the reaction RuCp2* → Ru(cyclo[CCHCHCHCH])(Cp)* + H* on Ru(10-11) was studied in harmonic transition-state theory on r²SCAN+rVV10//rev-vdW-DF2 (remark: the same calculation in rev-vdW-DF2 missed its lab check on barriers; an adsorbate's ring lies on the surface, and has nearly left its metal), where its log10 of the backward rate constant in site⁻¹ s⁻¹ at 300 °C and unit coverages equals -17.7.

Within DD-PBE0 on HSE06 geometries, gold at the zirconium position (Au_Zr) in monoclinic ZrO₂ (charge -2, spin 1/2, about C1 symmetry, nucleus: Zr with 7 O at 2.07 to 2.30 Å, 3.05 Å from the atom with the most spin) (remark: hardly checked against measurements for such a metal; the isotropic part is numerically unsure by about 3 MHz; the isotropic part lacks core polarization) is found to have an isotropic hyperfine parameter a for zirconium-91 of 3.44 MHz.

A Ga atom (neighbours O at 1.82, 1.85 and 1.86 Å; nearest metal Ga at 3.04 Å; 1.83 Å from the defect) with the most spin in its sphere at an O vacancy with one H 3.6 Å away (charge 0; as H on metal; the missing O was bonded to 1 Ga and 3 Zn; the metals nearest to the vacant site are Zn at 1.4 Å, Ga at 1.8 Å, Ga at 3.2 Å, Zn at 3.4 Å and Ga at 3.6 Å) in a-InGaZnO (In:Ga:Zn = 1:3:2) was studied in r2SCAN meta-GGA (remark: not checked against measurements; a learned potential made the glass; this method's Ga and In couplings were 30 to 70% too small in two measured radicals; the isotropic part lacks core polarization; this form is never the stable one in HSE06), where its A_iso(⁶⁹Ga) equals 1575 MHz, its ⁶⁹Ga principal HFCC (smallest in magnitude) equals 1506 MHz, its ⁶⁹Ga hyperfine principal value (intermediate in magnitude) equals 1510 MHz and its principal value of A(⁶⁹Ga) with the largest magnitude equals 1709 MHz.

Within r²SCAN on HSE06 geometries, the silicon–oxygen complex (Si_C–O_C) in 4H-SiC (4H polytype, charge +1, spin 1/2, on the hexagonal site of C and the quasi-cubic site of C, about Cs symmetry, nucleus: Si with 4 C at 1.88 to 1.89 Å, 2.94 Å from the atom with the most spin) (remark: this charge is never the stable one; the isotropic part lacks core polarization) is found to have an isotropic HFCC of ²⁹Si of -28.9 MHz and an anisotropic HF interaction constant b for ²⁹Si (defined by A∥ = a + 2b) of -2.45 MHz.